V_O near the HfO2/GaAs(110) interface, d = 0.0 Å from interface 1 on the GaAs side, upper GaAs (110) face contacting HfO2, 1×Ga + 1×Hf coordination
functional: HSE
remark: one site in one model; one charge is only metastable; this method missed its lab check; includes rebonding
vertical level above valence band of GaAs (charge +1 to 0): 0.52 eV
relaxation energy after the vertical transition (charge +1 to 0): 0.65 eV
mass-weighted displacement ΔQ between the charge states (+1/0): 4.8 amu^½ Å